Computed values

formula & method & remark & result \\
\hline
largely disordered HfRu deposited on ZrO2 & r²SCAN & a learned potential made the glass & work function of the parted electrode 3.638 eV; unrelaxed work of separation 4.623 J/m² \\
W3Cr deposited on HfO2 & r²SCAN & a learned potential made the glass & work function of the parted electrode 4.155 eV; unrelaxed work of separation 2.906 J/m² \\
largely disordered CaRe deposited on ZrO2, with 4.5 O/nm² at the interface & r²SCAN & a learned potential made the glass & work function of the parted electrode 2.935 eV \\
crystalline VC on amorphous Al2O3 with 4.5 O/nm² between them & r²SCAN & a learned potential made the glass & work function of the parted electrode 5.238 eV \\
crystalline Cu3Ni deposited on ZrO2 & r²SCAN & a learned potential made the glass & work function of the parted electrode 4.936 eV; unrelaxed work of separation 0.994 J/m² \\
Pd3Mo deposited on HfO2 & r²SCAN & a learned potential made the glass & work function of the parted electrode 4.583 eV; unrelaxed work of separation 1.242 J/m² \\
crystalline Hf on amorphous HfO2 & r²SCAN & a learned potential made the glass & work function of the parted electrode 4.163 eV; unrelaxed work of separation 4.254 J/m² \\
crystalline W3Ir deposited on HfO2, with 7 O/nm² at the interface & r²SCAN & a learned potential made the glass & work function of the parted electrode 5.498 eV; unrelaxed work of separation 2.027 J/m² \\
PbW deposited on ZrO2 & r²SCAN & a learned potential made the glass & work function of the parted electrode 3.982 eV; unrelaxed work of separation 0.225 J/m² \\
crystalline W3Ni on amorphous ZrO2 with 7 O/nm² between them & r²SCAN & a learned potential made the glass & work function of the parted electrode 5.399 eV; unrelaxed work of separation 2.342 J/m² \\
crystalline Ta3HfN4 deposited on HfO2 & r²SCAN & a learned potential made the glass & work function of the parted electrode 4.799 eV; unrelaxed work of separation 1.007 J/m² \\
Ba3V deposited on HfO2 & r²SCAN & a learned potential made the glass & work function of the parted electrode 2.404 eV \\
largely disordered AlZr deposited on Al2O3, with 4.5 O/nm² at the interface & r²SCAN & a learned potential made the glass & work function of the parted electrode 3.639 eV \\
Mg3Ti deposited on HfSiO4 & r²SCAN & a learned potential made the glass & work function of the parted electrode 3.289 eV \\
crystalline MgMo on amorphous ZrO2 with 2 O/nm² between them & r²SCAN & a learned potential made the glass & work function of the parted electrode 3.812 eV; unrelaxed work of separation 3.041 J/m² \\
crystalline Ti3TaC4 deposited on Al2O3, with 4.5 O/nm² at the interface & r²SCAN & a learned potential made the glass & work function of the parted electrode 4.806 eV \\